compound, space group, theory, result
CaAl2B2O7, R32, DFT-PBEsol, C33 167.5 GPa; C44 15.48 GPa; VRH Poisson's ratio 0.349; longitudinal sound speed in the polycrystalline material 7.853 km s⁻¹; aggregate shear-wave velocity VS 3.785 km s⁻¹; θD from elastic constants 537.4 K
barium gallium tantalum oxide Ba2GaTaO6, "Fm-3m, No. 225", hybrid DFT (HSE06), calculated lowest direct band-gap energy E_dir 5.489 eV
Ta3Ge5As, C2, HISS, density of states within about 0.2 eV of the Fermi energy 0.238 states/eV per atom
intermetallic Ti2WRu, "Fm-3m, No. 225", PET-OMat-S (machine-learned potential), longitudinal sound speed in the polycrystalline material 5.013 km s⁻¹; aggregate shear-wave velocity VS 2.247 km s⁻¹; θD from elastic constants 304.0 K